{"compound": "amorphous SiO2 with 4.1 OH per nm²", "system": "reaction O-H* + O-Ta(NtBu)(NMe2)2* → (O)2Ta(NtBu)(NMe2)* + HNMe2 (later ligand exchange; following O-H* + Ta(NtBu)(NMe2)3 → O-Ta(NtBu)(NMe2)2* + HNMe2; the grafted Ta is bonded to one O of the surface), 1.45 nm² cell", "method": "transition-state theory on HSE06-D3(BJ)//r2SCAN+rVV10", "remark": "r2SCAN+rVV10 missed its lab check on barriers; may be largely strain; one patch of a glass that a learned potential made", "log_10 of the elementary rate constant k in s⁻¹ for passage over the barrier at T = 100 °C": 6.0, "log_10 of the elementary rate constant k in s⁻¹ for passage over the barrier at T = 200 °C": 7.2, "log_10 of the elementary rate constant k in s⁻¹ for passage over the barrier at T = 300 °C": 8.0, "log_10 of the elementary rate constant k in s⁻¹ for passage over the barrier at T = 400 °C": 8.6}